1. Hf2ZrTiO8 [Pmm2]: optB88-vdW (remark: doubtful: the differences between the cells may be largely numerical noise or rounding) mean electron effective mass 1.27 m_e
2. ordered Zr0.5Ti0.5O2 [I41/amd]: LDA mean electron effective mass 1.22 m_e
3. PbSnO2 [P4mm], -2% uniaxial strain along [001]: GLLB-SC mean electron effective mass 0.28 m_e
4. K2SeBr6 [Fm-3m], under uniaxial strain of -1% in the [110] direction: PBEsol+D3(BJ) (remark: doubtful) mean electron effective mass 0.25 m_e
5. Mg2SiO4 [P-3m1], +2% uniaxial strain along [0001], other dimensions held: PBEsol mean electron effective mass 0.40 m_e
6. MnGaS2I [P2/m]: PBE mean electron effective mass 0.76 m_e
7. Al2O3 [R-3], under biaxial strain of -1.5% in the (0001) plane: PBEsol mean electron effective mass 0.39 m_e
8. SiO2 [P6222]: PBE+D3(BJ) mean electron effective mass 0.53 m_e; vs expt.: SiO2 (amorphous): electron mass 0.5 m_e (film, tunnelling effective mass, thermally grown thin oxide, Fowler-Nordheim tunnelling)
9. Ti2N2O [Cmc21], applied [100]–[001] shear of +1.2%: LDA mean electron effective mass 0.93 m_e
10. zinc blende BP: PBEsol mean electron effective mass 0.31 m_e; vs expt.: electron mass 0.67 m_e (zincblende, 300 K)
11. GaYMgO4 [I4mm]: PBEsol mean electron effective mass 0.35 m_e
12. TiSiO4 [Cmmm]: PW91 mean electron effective mass 0.85 m_e